Calculated properties

In the lab, Li2SiO3 (Cmc21) shows a formation enthalpy of -1649.5 kJ/mol (single crystal, 298.15 K). PBEsol gives Li2SiO3 (Cmc2_1, #36) an E_form of -2.61 eV atom⁻¹.

r²SCAN+rVV10 predicts that TiVCo4Sn2 (P4/mmm, #123) (remark: doubtful: it includes the strain energy of another functional's geometry) has a mixing enthalpy with respect to Fm-3m VCo2Sn and Fm-3m TiCo2Sn of -3.902 meV atom⁻¹.

vdW-DF gives an isolated sheet of MoSSe (Cm, #8) (5 layers) (remark: doubtful) a valence band maximum below the vacuum level of 5.34 eV.

LAK predicts that YTeF (P4/nmm) (remark: doubtful: it includes the strain energy of another functional's geometry) has an E_form of -2.77 eV atom⁻¹.